formula; space group; method; result
Pt3CaP; P4mm; r²SCAN; "plasma frequency 5.00 eV; rms electron group velocity at E_F 5.62 ×10⁵ m/s; ρ·λ 12.6 ×10⁻¹⁶ Ω m²; smallest principal plasma frequency 4.29 eV; maximum Drude plasma frequency 6.17 eV; product of bulk resistivity and mean free path (ρ_0λ) along the optimal axis 8.69 ×10⁻¹⁶ Ω m²"
ZnIr3Sr3; Cmcm; r²SCAN; "plasma frequency 2.71 eV; rms electron group velocity at E_F 3.59 ×10⁵ m/s; ρ·λ 27.1 ×10⁻¹⁶ Ω m²; smallest principal plasma frequency 2.55 eV; maximum Drude plasma frequency 2.81 eV; product of bulk resistivity and mean free path (ρ_0λ) along the optimal axis 21.6 ×10⁻¹⁶ Ω m²"
Pd2SrAs; Pnma; r²SCAN; "plasma frequency 2.38 eV; rms electron group velocity at E_F 3.08 ×10⁵ m/s; ρ·λ 29.5 ×10⁻¹⁶ Ω m²; smallest principal plasma frequency 1.40 eV; maximum Drude plasma frequency 3.03 eV; product of bulk resistivity and mean free path (ρ_0λ) along the optimal axis 20.4 ×10⁻¹⁶ Ω m²"
AgPt4Pd; P4/mmm; r²SCAN; "plasma frequency 5.71 eV; rms electron group velocity at E_F 3.85 ×10⁵ m/s; ρ·λ 7.27 ×10⁻¹⁶ Ω m²; smallest principal plasma frequency 4.25 eV; maximum Drude plasma frequency 6.32 eV; product of bulk resistivity and mean free path (ρ_0λ) along the optimal axis 5.97 ×10⁻¹⁶ Ω m²"
Pd2La4O; I4/mmm; r²SCAN; "plasma frequency 2.71 eV; rms electron group velocity at E_F 3.00 ×10⁵ m/s; ρ·λ 22.7 ×10⁻¹⁶ Ω m²; smallest principal plasma frequency 1.71 eV; maximum Drude plasma frequency 3.10 eV; product of bulk resistivity and mean free path (ρ_0λ) along the optimal axis 17.9 ×10⁻¹⁶ Ω m²"
AuRb4O; Cmcm; r2SCAN+rVV10; "plasma frequency 1.62 eV; rms electron group velocity at E_F 4.50 ×10⁵ m/s; ρ·λ 86.6 ×10⁻¹⁶ Ω m²; smallest principal plasma frequency 0.87 eV; maximum Drude plasma frequency 2.13 eV; product of bulk resistivity and mean free path (ρ_0λ) along the optimal axis 50.0 ×10⁻¹⁶ Ω m²"
FeBa3Sb2O9; C2/m; r2SCAN+U; "plasma frequency 0.81 eV; rms electron group velocity at E_F 1.96 ×10⁵ m/s; ρ·λ 300 ×10⁻¹⁶ Ω m²; smallest principal plasma frequency 0.71 eV; maximum Drude plasma frequency 0.89 eV; product of bulk resistivity and mean free path (ρ_0λ) along the optimal axis 182 ×10⁻¹⁶ Ω m²"
ZnV2; P2_1/m; r²SCAN; "plasma frequency 2.92 eV; rms electron group velocity at E_F 2.52 ×10⁵ m/s; ρ·λ 15.6 ×10⁻¹⁶ Ω m²; smallest principal plasma frequency 2.30 eV; maximum Drude plasma frequency 3.27 eV; product of bulk resistivity and mean free path (ρ_0λ) along the optimal axis 12.6 ×10⁻¹⁶ Ω m²"
Mn2Ca2Ge2N; C2/m; r²SCAN; "plasma frequency 2.20 eV; rms electron group velocity at E_F 3.70 ×10⁵ m/s; ρ·λ 39.6 ×10⁻¹⁶ Ω m²; smallest principal plasma frequency 1.34 eV; maximum Drude plasma frequency 3.29 eV; product of bulk resistivity and mean free path (ρ_0λ) along the optimal axis 19.9 ×10⁻¹⁶ Ω m²"
Sn4Ga; C2/m; r²SCAN; "plasma frequency 7.11 eV; rms electron group velocity at E_F 10.2 ×10⁵ m/s; ρ·λ 10.5 ×10⁻¹⁶ Ω m²; smallest principal plasma frequency 6.26 eV; maximum Drude plasma frequency 7.71 eV; product of bulk resistivity and mean free path (ρ_0λ) along the optimal axis 9.05 ×10⁻¹⁶ Ω m²"
Zn6GaAl5; Cmmm; r²SCAN; "plasma frequency 10.36 eV; rms electron group velocity at E_F 14.5 ×10⁵ m/s; ρ·λ 7.07 ×10⁻¹⁶ Ω m²; smallest principal plasma frequency 9.86 eV; maximum Drude plasma frequency 10.96 eV; product of bulk resistivity and mean free path (ρ_0λ) along the optimal axis 6.30 ×10⁻¹⁶ Ω m²"
Zn5Au4Ni; P4/mmm; r²SCAN; "plasma frequency 7.92 eV; rms electron group velocity at E_F 11.2 ×10⁵ m/s; ρ·λ 8.98 ×10⁻¹⁶ Ω m²; smallest principal plasma frequency 7.16 eV; maximum Drude plasma frequency 8.27 eV; product of bulk resistivity and mean free path (ρ_0λ) along the optimal axis 8.24 ×10⁻¹⁶ Ω m²"
Co2CaP2; P-3m1; r²SCAN; "plasma frequency 4.46 eV; rms electron group velocity at E_F 4.12 ×10⁵ m/s; ρ·λ 10.9 ×10⁻¹⁶ Ω m²; smallest principal plasma frequency 2.56 eV; maximum Drude plasma frequency 5.15 eV; product of bulk resistivity and mean free path (ρ_0λ) along the optimal axis 8.50 ×10⁻¹⁶ Ω m²"
InNi2Ba; Pmma; r²SCAN; "plasma frequency 3.70 eV; rms electron group velocity at E_F 3.87 ×10⁵ m/s; ρ·λ 14.9 ×10⁻¹⁶ Ω m²; smallest principal plasma frequency 3.42 eV; maximum Drude plasma frequency 4.14 eV; product of bulk resistivity and mean free path (ρ_0λ) along the optimal axis 12.0 ×10⁻¹⁶ Ω m²"
Al2Ru3Ta; P4/mmm; r²SCAN; "plasma frequency 4.89 eV; rms electron group velocity at E_F 6.42 ×10⁵ m/s; ρ·λ 14.3 ×10⁻¹⁶ Ω m²; smallest principal plasma frequency 4.61 eV; maximum Drude plasma frequency 5.02 eV; product of bulk resistivity and mean free path (ρ_0λ) along the optimal axis 13.6 ×10⁻¹⁶ Ω m²"
Sn2AgCs3Cl9; P-3m1; r2SCAN+rVV10; "plasma frequency 1.78 eV; rms electron group velocity at E_F 3.92 ×10⁵ m/s; ρ·λ 65.2 ×10⁻¹⁶ Ω m²; smallest principal plasma frequency 1.54 eV; maximum Drude plasma frequency 2.18 eV; product of bulk resistivity and mean free path (ρ_0λ) along the optimal axis 47.0 ×10⁻¹⁶ Ω m²"
Al3Ni12Ti; P4/mmm; r²SCAN; "plasma frequency 2.88 eV; rms electron group velocity at E_F 2.46 ×10⁵ m/s; ρ·λ 18.2 ×10⁻¹⁶ Ω m²; smallest principal plasma frequency 2.29 eV; maximum Drude plasma frequency 3.14 eV; product of bulk resistivity and mean free path (ρ_0λ) along the optimal axis 15.5 ×10⁻¹⁶ Ω m²"
Bi2Y4AsTe; P2/m; r2SCAN+rVV10; "plasma frequency 3.51 eV; rms electron group velocity at E_F 7.38 ×10⁵ m/s; ρ·λ 29.7 ×10⁻¹⁶ Ω m²; smallest principal plasma frequency 3.41 eV; maximum Drude plasma frequency 3.56 eV; product of bulk resistivity and mean free path (ρ_0λ) along the optimal axis 28.7 ×10⁻¹⁶ Ω m²"
NiZr5; P4/mmm; r²SCAN; "plasma frequency 3.79 eV; rms electron group velocity at E_F 3.45 ×10⁵ m/s; ρ·λ 12.9 ×10⁻¹⁶ Ω m²; smallest principal plasma frequency 2.66 eV; maximum Drude plasma frequency 4.24 eV; product of bulk resistivity and mean free path (ρ_0λ) along the optimal axis 10.3 ×10⁻¹⁶ Ω m²"
AlMn4Ti5; P4/mmm; r²SCAN; "plasma frequency 3.44 eV; rms electron group velocity at E_F 3.07 ×10⁵ m/s; ρ·λ 14.2 ×10⁻¹⁶ Ω m²; smallest principal plasma frequency 2.20 eV; maximum Drude plasma frequency 3.92 eV; product of bulk resistivity and mean free path (ρ_0λ) along the optimal axis 10.7 ×10⁻¹⁶ Ω m²"
Al3AgPt4Y2; P-4m2; r²SCAN; "plasma frequency 4.15 eV; rms electron group velocity at E_F 5.18 ×10⁵ m/s; ρ·λ 15.8 ×10⁻¹⁶ Ω m²; smallest principal plasma frequency 3.54 eV; maximum Drude plasma frequency 4.42 eV; product of bulk resistivity and mean free path (ρ_0λ) along the optimal axis 13.5 ×10⁻¹⁶ Ω m²"
RhNi3La4; Pmm2; r²SCAN; "plasma frequency 3.90 eV; rms electron group velocity at E_F 4.40 ×10⁵ m/s; ρ·λ 15.0 ×10⁻¹⁶ Ω m²; smallest principal plasma frequency 2.72 eV; maximum Drude plasma frequency 4.42 eV; product of bulk resistivity and mean free path (ρ_0λ) along the optimal axis 11.8 ×10⁻¹⁶ Ω m²"
Pt2Mg4Sr; P4_2/mnm; r²SCAN; "plasma frequency 4.86 eV; rms electron group velocity at E_F 6.79 ×10⁵ m/s; ρ·λ 15.9 ×10⁻¹⁶ Ω m²; smallest principal plasma frequency 4.69 eV; maximum Drude plasma frequency 5.18 eV; product of bulk resistivity and mean free path (ρ_0λ) along the optimal axis 13.2 ×10⁻¹⁶ Ω m²"
Fe2Er2Si2C; C2/m; r²SCAN; "plasma frequency 1.59 eV; rms electron group velocity at E_F 2.14 ×10⁵ m/s; ρ·λ 46.3 ×10⁻¹⁶ Ω m²; smallest principal plasma frequency 1.28 eV; maximum Drude plasma frequency 1.79 eV; product of bulk resistivity and mean free path (ρ_0λ) along the optimal axis 36.6 ×10⁻¹⁶ Ω m²"
Zn2NiSi2; C2/m; r²SCAN; "plasma frequency 4.67 eV; rms electron group velocity at E_F 7.11 ×10⁵ m/s; ρ·λ 17.6 ×10⁻¹⁶ Ω m²; smallest principal plasma frequency 3.64 eV; maximum Drude plasma frequency 5.59 eV; product of bulk resistivity and mean free path (ρ_0λ) along the optimal axis 13.0 ×10⁻¹⁶ Ω m²"
Au8Cu4Sr; I4/mmm; r²SCAN; "plasma frequency 5.02 eV; rms electron group velocity at E_F 7.91 ×10⁵ m/s; ρ·λ 16.8 ×10⁻¹⁶ Ω m²; smallest principal plasma frequency 4.32 eV; maximum Drude plasma frequency 5.34 eV; product of bulk resistivity and mean free path (ρ_0λ) along the optimal axis 15.4 ×10⁻¹⁶ Ω m²"
TaFeIrGa; F-43m; r²SCAN; "plasma frequency 3.00 eV; rms electron group velocity at E_F 4.15 ×10⁵ m/s; ρ·λ 23.5 ×10⁻¹⁶ Ω m²"
Sn4Pt2Sr3; C2/m; r²SCAN; "plasma frequency 2.75 eV; rms electron group velocity at E_F 4.21 ×10⁵ m/s; ρ·λ 29.7 ×10⁻¹⁶ Ω m²; smallest principal plasma frequency 2.30 eV; maximum Drude plasma frequency 3.18 eV; product of bulk resistivity and mean free path (ρ_0λ) along the optimal axis 23.8 ×10⁻¹⁶ Ω m²"
MgZrTi; Cmcm; r²SCAN; "plasma frequency 2.55 eV; rms electron group velocity at E_F 2.81 ×10⁵ m/s; ρ·λ 24.7 ×10⁻¹⁶ Ω m²; smallest principal plasma frequency 1.76 eV; maximum Drude plasma frequency 3.00 eV; product of bulk resistivity and mean free path (ρ_0λ) along the optimal axis 16.7 ×10⁻¹⁶ Ω m²"
CuFeLaSi2; I-4m2; r²SCAN; "plasma frequency 2.62 eV; rms electron group velocity at E_F 3.05 ×10⁵ m/s; ρ·λ 24.1 ×10⁻¹⁶ Ω m²; smallest principal plasma frequency 2.53 eV; maximum Drude plasma frequency 2.79 eV; product of bulk resistivity and mean free path (ρ_0λ) along the optimal axis 22.7 ×10⁻¹⁶ Ω m²"
ZnNi2Y5; I4/mcm; r²SCAN; "plasma frequency 2.00 eV; rms electron group velocity at E_F 1.96 ×10⁵ m/s; ρ·λ 27.1 ×10⁻¹⁶ Ω m²; smallest principal plasma frequency 1.89 eV; maximum Drude plasma frequency 2.05 eV; product of bulk resistivity and mean free path (ρ_0λ) along the optimal axis 26.7 ×10⁻¹⁶ Ω m²"
Zr6In5Sn; Immm; r²SCAN; "plasma frequency 4.29 eV; rms electron group velocity at E_F 5.49 ×10⁵ m/s; ρ·λ 15.5 ×10⁻¹⁶ Ω m²; smallest principal plasma frequency 3.40 eV; maximum Drude plasma frequency 4.68 eV; product of bulk resistivity and mean free path (ρ_0λ) along the optimal axis 13.1 ×10⁻¹⁶ Ω m²"